Calculated properties

BaCaN (space group No. 156) by r²SCAN+rVV10 -> absorption of a small sphere in water (400 to 700 nm) 8.7 μm²/μm³, absorption of a small sphere in water (700 to 1350 nm) 11 μm²/μm³
Lu5O12Tc2 (space group No. 12) by DFT-r2SCAN -> field gradient Vzz (Tc) 14.0 ×10²¹ V/m², field gradient's asymmetry (Tc) 0.04, quadrupole coupling size (Tc) 43.7 MHz, highest NQR line (Tc) 7.27 MHz
Rh3Sn5Tb2 (space group No. 36) by DFT-r2SCAN -> elastic constant (C11) 182 GPa, elastic constant (C12) 82.2 GPa, elastic constant (C13) 94.4 GPa, elastic constant (C22) 174 GPa, elastic constant (C23) 66.6 GPa, elastic constant (C33) 158 GPa
B3CaMo (space group No. 11) by DFT-r2SCAN -> permittivity at 633 nm (ε1) 2.3, permittivity at 633 nm (ε2) 18
RbTlInCl3 (space group C2/m) by r²SCAN+rVV10 -> electron mass (at 19° from c) 1.1 m_e, electron mass (along b) 1.4 m_e, electron mass (at 19° from the normal to the bc plane) 2.1 m_e
Ag6Ge2O7 (space group P21) by DFT-r2SCAN -> bulk over shear modulus 4.70, longitudinal sound speed 3.55 km/s, transverse sound speed 1.45 km/s, mean sound speed 1.64 km/s, Debye temperature 200 K, minimum lattice thermal conductivity 0.60 W/(m K)
TaAuAl (space group P4/nmm) by DFT-r2SCAN -> unscreened plasma energy of free electrons 4.69 eV, least unscreened plasma energy over polarisations 2.97 eV, lowest plasmon 17.30 eV, sunlight absorbed by an opaque piece 43 %, daylight through a 10 nm film 19 %, width of hyperbolic range 0.00 eV
CuK3O2 (space group No. 92) by r²SCAN shifted to the HSE06 gap -> refractive index at long wavelengths 1.75, electronic permittivity 3.05, refractive index at 589 nm 1.80, birefringence at long wavelengths 0.027, birefringence at 589 nm 0.031, Abbe number 20